Calculated properties

[HSE06] orthorhombic Ag₂Se₃ in Immm, at the lattice parameters of Ag₂Te₃: calculated energy band gap = 0.00 eV
[HSEsol] Ruddlesden-Popper Ba2ZrO4 in I4/mmm: calculated minimum direct energy gap = 4.727 eV, median energy of optical transitions = 9.982 eV
[PBEsol] tetragonal MnFe₄Al₃ in P4/mmm, uniaxially strained by +1% along [001] (remark: doubtful: the run may have ended in a false, metastable or unconverged electronic or spin state): density of states within about 0.2 eV of the Fermi energy = 1.108 states/eV per atom, electron spin polarization in an energy window around EF = 18.15 %, MAE (positive for easy axis) = 0.007 meV atom⁻¹, Ku = 0.093 MJ/m³, orbital magnetic moment of the most magnetic element = 0.016 Bohr magnetons
[optB88-vdW] rhombohedral Mg₄RhHg₂Ag in R3̄m: density of states within about 0.2 eV of the Fermi energy = 0.335 states/eV per atom